TiHfSnCaO₆ [F4̄3m, cubic], using the SrSnHfTiO₆ cell parameters by DFT (PBEsol) → calculated band gap 2.31 eV
Mg₄SeTe₃ [Cm, monoclinic] by PBE+D3 → calculated band gap 2.01 eV
CsCl-type CsI by GW (G0W0 from PBE) → calculated band gap 5.81 eV [expt.: band gap 6.3 eV (B2 (CsCl-type))]
ZrTaSi4 [F222], +2% uniaxial strain along [001] by DFT (PBE) → calculated band gap 0.00 eV
PbSn₄GeSe₆ [C2/m, monoclinic] by r2SCAN meta-GGA → calculated band gap 0.00 eV
CuAu-ordered Ga2AsP [P-4m2], +2% biaxial strain in the (001) plane by GW (G0W0 from PBE) → calculated band gap 0.97 eV [expt.: unstrained GaP0.5As0.5 (alloy, F-43m): band gap 2.05 eV]
AlBN₂ [P6̄2m, hexagonal], at a pressure of 4 GPa by DFT-LDA → calculated band gap 1.91 eV
cubic SrTiO3 [Pm-3m], +1.5% biaxial strain in the (001) plane by DFT (PBEsol) → calculated band gap 1.74 eV [expt.: unstrained SrTiO3 (cubic perovskite, Pm-3m): band gap 3.25 eV]
Ta₂LiRbO₆ [Pmm2, orthorhombic] by GW (G0W0 from PBE) → calculated band gap 3.47 eV
ZnO, [0001] axis strained by +2%, remaining dimensions unchanged by DFT (PBE) → calculated band gap 0.66 eV [expt.: unstrained ZnO (adamantine, P63mc): band gap 3.3 eV (300 K)]
Ce2TiO6 [P-3m1] by DFT (PBEsol) → calculated band gap 1.10 eV
NiCo₂RuSi₈ [P2/m, monoclinic] by SCAN → calculated band gap 0.00 eV
FeCrCN [P3m1, trigonal], (0001) in-plane biaxial strain of -1.6% by DFT (PBEsol) → calculated band gap 0.00 eV
SiO₂ [P6₂22, hexagonal], (112̄0) in-plane biaxial strain of +2% by DFT (PBE) → calculated band gap 5.27 eV [expt.: unstrained SiO2 (phase not stated): band gap 9.0 eV (300 K)]
Ta₂Sc₃N₃O₄ [I4̄m2, tetragonal] by DFT (PBE) → calculated band gap 0.00 eV
AgAsF₄ [Cmmm, orthorhombic], using the AgSbF₄ cell parameters by HSE06@PBE → calculated band gap 2.88 eV
HfAl₂CaO₆ [Imm2, orthorhombic], at a pressure of 12 GPa by HSE06@PBE → calculated band gap 6.08 eV
SnGeSe₂ [Pmc2₁, orthorhombic], [100] axis strained uniaxially by +2% by HSE06@PBE → calculated band gap 1.03 eV
BeS [P4₂/mnm, tetragonal] by GLLB-SC → calculated band gap 5.34 eV [expt.: BeS (F-43m): band gap 5.5 eV]
GeSi6C6Sn [R3m], -1% uniaxial strain along [11-20] by DFT (PBE) → calculated band gap 0.00 eV
FeCa₂TeO₆ [Fm3̄m, cubic] by DFT (PBEsol) → calculated band gap 0.00 eV
CdZnO₂ [P4/mmm, tetragonal], +3.6% biaxial strain in (100), no Poisson relaxation by rev-vdW-DF2+U → calculated band gap 0.00 eV
CdCl₂, isolated sheet by HSE06@PBE → calculated band gap 5.18 eV
Nb₃Hf₂CN₄ [Cm, monoclinic], sheared by +4.5% between the [001] and [010] axes by optB88-vdW → calculated band gap 0.00 eV